Calculated properties

Calculations on Tl3VSe4 in I-43m with hybrid DFT (HSE06) yield a calculated band gap of 2.43 eV.
With r2SCAN+SOC, we obtain for hexagonal WTiGe2 in P-6m2 a calculated band gap of 0.00 eV.
Calculations on orthorhombic MgCd2Se2Te in Imm2 (in the MgZn2Se2Te lattice) with hybrid DFT (HSE06) yield a calculated band gap of 2.36 eV.
Calculations on orthorhombic Na2SnGeTe4 in Fmm2 with DFT (r2SCAN) yield a calculated band gap of 0.54 eV.
Calculations on monoclinic Au4CuIn in C2/m (in the Au4AgIn lattice) with DFT (LDA) yield a calculated band gap of 0.00 eV.
With DD-RSH-CAM, we obtain for trigonal GaSiCN in P3m1 a calculated band gap of 4.43 eV.
Calculations on monoclinic Sn4PbGeSi2 in Cm with hybrid DFT (HSE06) yield a calculated band gap of 0.00 eV.
Calculations on CuPt-ordered GaAlAs2 in R3m with evGW0@r2SCAN yield a calculated band gap of 2.00 eV.
Calculations on monoclinic Hf2N2AtBr in C2/c with DD-PBE0 yield a calculated band gap of 3.13 eV.
With LC-ωPBE, we obtain for Ti4Pt4Sn3Si in Pmm2 (on the lattice of Ti4Pt4Ge3Si) a calculated band gap of 5.76 eV.
Calculations on orthorhombic TiGeSi2O8 in Immm with MVS yield a calculated band gap of 2.25 eV.
With PBE0, we obtain for rocksalt CdS (+1% uniaxial strain parallel to [111]) a calculated band gap of 1.47 eV. Measurements on unstrained CdS (wurtzite, P63mc) find a band gap of 2.41 eV (direct).